BaLaCoRuO6 (space group P2_1); r2SCAN+U; ΔHf: -2.40 eV atom⁻¹
HgBF4 (space group R-3m); rev-vdW-DF2; magnetization M: 0.00 μB/atom
monoclinic BaBiO3 (space group C2/m); AFQMC on cohesion (against r2SCAN); AFQMC correction to the cohesive energy: 0.01 eV atom⁻¹
NiCrO3 (space group P-1); r2SCAN+U (remark: the magnetic order is undecided); magnetization M: 0.00 μB/atom
MgCoS2 (space group P21/c); r2SCAN+rVV10; maximum local moment m_max: 2.25 Bohr magnetons; volume magnetization μ0M: 0.00 T; energy of the lowest non-ferromagnetic order relative to the ferromagnetic state: -120 meV per magnetic atom
Ca2Bi2(AsO4)(PO4)2Cl (space group P1); DFT-r2SCAN; calculated band-gap energy: 4.39 eV
Sr3YScAs4 (space group P2_1/m); DFT-r2SCAN; mass density: 4.44 g/cc; energy relative to competing phases: 56 meV atom⁻¹; E_coh: 4.25 eV atom⁻¹
Zn3MoO5 (space group C2/m); DFT-r2SCAN; average volume per atom: 10.8 A^3/atom
Mg5B4 (space group P-3m1), compare: mixture; BEEF-vdW; formation energy calculated with the BEEF-vdW functional: -0.067 eV atom⁻¹; formation energy uncertainty from the BEEF-vdW ensemble: 0.074 eV atom⁻¹; ensemble uncertainty of the reaction energy for formation from the competing phases: 5 meV atom⁻¹; proportion of ensemble members predicting it to be more stable than the competing-phase mixture: 0.00 %
Sc2SnO2 (space group I4/mmm); DFT-r2SCAN; B0: 80 GPa
Rh4SbTe3 (space group P1); DFT-r2SCAN; B0: 112 GPa
Sr2Pd3Bi4 (space group I4/mmm); a learned potential, on a structure that the potential relaxed and DFT didn't; MLIP-relaxed volume (no DFT relaxation): 25.95 A^3/atom; E_f (MLIP energy and geometry, not DFT-relaxed): -0.630 eV atom⁻¹; MLIP energy above competing phases (MLIP-relaxed structure, no DFT relaxation): 24 meV atom⁻¹
NbN (space group P-62m); DFT-r2SCAN; mass density: 7.75 g/cc; energy relative to competing phases: -103 meV atom⁻¹; E_coh: 6.95 eV atom⁻¹; N(EF): 0.12 per eV per atom; vs lab value: NbN (phase not stated): cohesive energy 347 kcal/mol; NbN (δ, cubic, B1 (rock-salt), Fm-3m): density 8.47 g/cm³ (calculated from X-ray lattice constants)
MgZr(SO4)3 (space group R3c); DFT-HSE06; calculated direct gap Eg^dir: 5.96 eV
Ti5Nb2Mn9Zn2 (space group C2); DFT-r2SCAN; mass density: 6.41 g/cc; E_coh: 3.89 eV atom⁻¹; N(EF): 0.739 per eV per atom
ScMgCu4 (space group F-43m); DFT-r2SCAN; mass density: 6.26 g/cc; energy relative to competing phases: -27 meV atom⁻¹; E_coh: 3.78 eV atom⁻¹; N(EF): 0.45 per eV per atom